DFT results

Migration of the Sb interstitial in disilicon dinitride oxide (Si$_{2}$N$_{2}$O) (space group Cmc2$_{1}$) (path: the lowest for long-range travel along one line, charge -1) was studied in DD-r2SCAN (remark: not checked against measurements), where its E$_{mig}$ equals 0.78 eV.

Within optB86b-vdW on r2SCAN geometries, Zn diffusion via vacancies in RuTi (space group Pm$\bar{3}$m) (on the Ti sublattice, in a pair with one Ti vacancy) (remark: not checked against measurements; an upper bound; activation energies built on it missed their lab check) is found to have a 3D migration barrier of 2.62 eV and a maximum saddle-point energy of the dopant-moving jumps, with the lowest dopant–vacancy pair as zero of 1.97 eV.

Within DFT-PBEsol, diffusion of W-site Ga via W vacancies in tungsten (W) (space group Im$\bar{3}$m) (path: the lowest for long-range travel) is found to have an E$_{mig}$ of 2.02 eV.

Within RPBE on r2SCAN geometries, Hf diffusion via vacancies in dititanium nitride (Ti$_{2}$N) (space group P4$_{2}$/mnm) (on the Ti sublattice, in a pair with one Ti vacancy) (remark: not checked against measurements; activation energies built on it missed their lab check) is found to have a migration energy along [001] of 2.28 eV, an upper bound on the barrier to 3D long-range migration, E$_{m}$ of 2.31 eV and a maximum saddle-point energy of the dopant-moving jumps, with the lowest dopant–vacancy pair as zero of 2.23 eV.

Migration of the Cu interstitial in dinickel silicide (Ni$_{2}$Si) (space group Pnma) (lattice parameters b < a < c) was studied in PBEsol on r2SCAN geometries (remark: not checked against measurements), where its migration energy along [010] equals 0.48 eV, its 3D migration barrier equals 0.66 eV and its dissolution energy of Cu at the rate-limiting saddle point (reference: bulk copper) equals 4.20 eV.

Within DFT (r2SCAN), Os diffusion via vacancies in rhodium aluminide (RhAl) (space group Pm$\bar{3}$m) (Os substituting for Al together with an Al vacancy as the initial state, whose lowest-energy solute-vacancy complex places Os on an Rh site) (remark: not checked against measurements; an upper bound; activation energies built on it missed their lab check) is found to have a 3D migration barrier of 2.45 eV and a maximum saddle-point energy of the dopant-moving jumps, with the lowest dopant–vacancy pair as zero of 2.35 eV.

Within DFT-PBEsol, diffusion of the N vacancy along the Σ5 (210)[001] symmetric tilt grain boundary in rock-salt ZrN (remark: not checked against measurements) is found to have a migration energy along [001] of 2.06 eV, a migration energy along [1$\bar{2}$0] of 2.31 eV, a lowest activation energy for migration along the boundary minus that in the bulk of -1.56 eV and a migration barrier in the easiest direction minus the bulk's, plus the segregation energy of -1.43 eV.

Within PBEsol on r2SCAN geometries, Rh diffusion via vacancies in titanium diboride (TiB$_{2}$) (space group P6/mmm) (on the Ti sublattice, in a pair with one Ti vacancy) (remark: not checked against measurements; activation energies built on it missed their lab check) is found to have a migration barrier within the (001) plane of 5.61 eV, an upper bound on the barrier to 3D long-range migration, E$_{m}$ of 8.98 eV and a maximum saddle-point energy of the dopant-moving jumps, with the lowest dopant–vacancy pair as zero of 3.99 eV.

diffusion of the pair of substitutional Ta and a vacancy on Ti sites along the (011) twin boundary in C54 TiSi2 (axis convention a < b < c (shortest to longest)) was studied in RPBE (remark: not checked against measurements; a path might leave an antisite behind), where its migration energy along [100] equals 4.59 eV, its lowest activation energy for migration along the boundary minus that in the bulk equals -0.77 eV and its migration barrier in the easiest direction minus the bulk's, plus the segregation energy equals -1.08 eV.

Migration of the Co interstitial in rhodium silicide (RhSi) (space group Pnma) (lattice parameters b < a < c) was studied in PBEsol on r2SCAN geometries (remark: not checked against measurements), where its migration energy along [010] equals 1.88 eV, its migration barrier within the (100) plane equals 2.75 eV, its 3D migration barrier equals 2.75 eV and its dissolution energy of Co at the rate-limiting saddle point (reference: bulk cobalt) equals 3.50 eV.

Vanadium diffusion via vacancies in purple plague (AuAl$_{2}$) (space group Fm$\bar{3}$m) (on the Al sublattice, in a pair with one Al vacancy) was studied in optB86b-vdW on r2SCAN geometries (remark: not checked against measurements; activation energies built on it missed their lab check), where its 3D migration barrier equals 1.18 eV and its maximum saddle-point energy of the dopant-moving jumps, with the lowest dopant–vacancy pair as zero equals 1.18 eV.

Within RPBE, diffusion of the pair of substitutional Ti and a vacancy on Si sites in bulk fluorite NiSi2 (remark: not checked against measurements) is found to have an E$_{mig}$ of 1.21 eV.

Within DD-PBE0, diffusion of the pair of substitutional La and a vacancy on Hf sites along the (100) twin boundary in monoclinic HfO2 (charge -5) (remark: the same calculation in r2SCAN missed its lab check; no finite-size charge correction) is found to have a migration energy along [010] of 3.57 eV, a migration energy along [001] of 3.47 eV and a lowest activation energy for migration along the boundary minus that in the bulk of -0.06 eV.

Ca diffusion via vacancies in divanadium nitride (V$_{2}$N) (space group P$\bar{3}$1m) (substituting for V, as a complex with a vacant V site) was studied in RPBE on r2SCAN geometries (remark: not checked against measurements; activation energies built on it missed their lab check), where its 3D migration barrier equals 3.29 eV and its maximum saddle-point energy of the dopant-moving jumps, with the lowest dopant–vacancy pair as zero equals 3.16 eV.

diffusion of the Cu vacancy along the coincidence interface of Al-terminated θ-CuAl2(001) with N-terminated WC-type TaN(0001) (3:15 supercell match, relative rotation 15°, with the strain (0.1% and -3.7%) applied to TaN) was studied in DFT-PBEsol (remark: the same calculation in r2SCAN missed its lab check; an idealized interface; may depend on the cell's width), where its migration energy along [010] equals 0.96 eV, its migration energy along [$\bar{1}$00] equals 0.96 eV, its lowest activation energy for migration along the boundary minus that in the bulk equals 0.18 eV and its migration barrier in the easiest direction minus the bulk's, plus the segregation energy equals -0.49 eV.

Within DFT (r2SCAN), diffusion of the pair of substitutional Al and a vacancy on Ta sites along the (11-22) twin boundary in WC-type TaN (remark: not checked against measurements) is found to have a migration energy along [1$\bar{1}$00] of 2.68 eV and a migration energy along [11$\bar{2}$$\bar{3}$] of 2.63 eV.